Computed values

Formula  Space group  Case  Method  Remark  Result
5-atom Al cluster supported on α-cristobalite SiO2(101) with a single-silanol density of 4.9 nm⁻²  -  unreacted with the surface  rev-vdW-DF2  the same calculation in r2SCAN+rVV10 missed its lab check; may include a change of the surface itself; rests on an intact structure that is metastable against reacting with the surface  energy of the heaped or upright form less the flat-lying form -0.18 eV
amorphous InGaZnO4 generated with a cooling rate of 3 K/ps  -  O atom (neighbours Ga at 1.87 Å (which has 5 O), Zn at 1.95 Å (4 O), In at 2.18 Å (6 O); 3.51 Å from the defect) at an O vacancy holding one H (charge -1; as H on metal; the missing O was bonded to 1 In, 1 Ga and 1 Zn; nearest metals In at 1.7 Å, Ga at 1.8 Å, Zn at 2.1 Å, Zn at 2.8 Å and Ga at 3.1 Å)  DFT-r2SCAN  not checked against measurements; a learned potential made the glass; metals trap two of the electrons, and in HSE06 such forms are almost never as stable as charge +1; without the cell's charged background, about 0.2 eV higher per unit of positive charge; with the core hole its sign may differ  initial-state O 1s binding-energy shift (relative to its element's mean in the defect-free film) -0.17 eV; initial-state O 1s binding-energy shift (relative to the same atom without the defect) -0.55 eV
o-hafnium oxide  Pca2_1, no. 29  nearest-neighbor H_i–H_i pair, charge +1, spin 1/2, about C1 symmetry, nucleus: Hf with 7 O at 2.05 to 2.22 Å, 4.63 Å from the atom with the most spin  DFT-HSE06  hardly checked against measurements for such a metal; this charge is never the stable one; the electron may be partly the host's own; the orbital term is left out, and may be large; the isotropic part lacks core polarization  principal ¹⁷⁷Hf hyperfine value (smallest in size) 33.2 MHz; principal ¹⁷⁷Hf hyperfine value (middle in size) 34.7 MHz; principal ¹⁷⁷Hf hyperfine value (largest in size) 36.8 MHz
reaction Mo(C6H6)* → Mo(cyclo[CCHCHCHCHCH])* + H* on Mo(321)  -  -  optB88-vdW//rev-vdW-DF2  this method puts whole depositions too far uphill  reaction energy (each species adsorbed separately) -0.38 eV
step from cyclo[C(CHCH)CHCHCHCHCH]* and O* (initial state) to cyclo[C(CHCH)CCHCHCHCH]* and OH* (final state) on the Ru(10-15) facet  -  -  optB88-vdW//rev-vdW-DF2  not checked against measurements  reaction energy (each species adsorbed separately) 0.38 eV